Simulation summary

## W4MoS10 (R3m), neutral W vacancy defect (site 4 of 4), vs. pure elements, 45 atoms/cell
PET-OMAD-S+D3(BJ) (machine-learned potential) results
remark: doubtful
formation energy E_f: 6.02 eV

## Hf2CoCu3Al2 (P3m1), neutral Al interstitial, 32-atom cell, from the pure elements
r2SCAN+rVV10 results
formation energy E_f: 0.31 eV

## SnGe12Si3 (Pm), neutral Ge-on-Si antisite (site 3 of 3), 32-atom cell, from the pure elements
HSE06 results
formation energy E_f: -0.04 eV

## Y4Co4Ga (C2/m), neutral Co vacancy (10-fold site), 27-atom cell, from the pure elements
r2SCAN results
formation energy E_f: 0.49 eV

## Mn2AlSi (P4/mmm), neutral Mn vacancy defect, vs. pure elements, 32 atoms/cell
PET-OMat-S (machine-learned potential) results
formation energy E_f: 1.25 eV

## K2CdPbO4 (P2/m), neutral K vacancy (site 2 of 2), 32-atom cell, from the pure elements
MACE-MPA-0 (machine-learned potential) results
formation energy E_f: 2.32 eV

## Ba4Ni (Fdd2), neutral H at an interstitial site, 30-atom host supercell, Ni-rich regime
HSE06 results
remark: doubtful: it includes the strain energy of another functional's geometry
formation energy E_f: -0.57 eV

## Ba4PdZn3 (Pmm2), neutral Zn vacancy defect (site 1 of 3), vs. pure elements, 32 atoms/cell
r2SCAN results
formation energy E_f: 0.59 eV

## BaCaGa2Si2 (P63/mmc), neutral Si vacancy defect, vs. pure elements, 36 atoms/cell
r2SCAN+SOC results
formation energy E_f: 1.71 eV

## Zr5N2 (P-1), neutral Zr vacancy defect (site 1 of 3), 28-atom host supercell, N-rich regime
LDA results
remark: doubtful: it includes the strain energy of another functional's geometry
formation energy E_f: 2.23 eV

## Sc3PtZn3Si2 (P31m), neutral Xe at an interstitial site, vs. pure elements, 27 atoms/cell
PBEsol results
formation energy E_f: 9.54 eV

## Mg2HgZn3Te6 (P3m1), neutral Te vacancy defect (site 3 of 6), vs. pure elements, 36 atoms/cell
PBEsol+D3(BJ) results
remark: doubtful: it includes the strain energy of another functional's geometry
formation energy E_f: 1.75 eV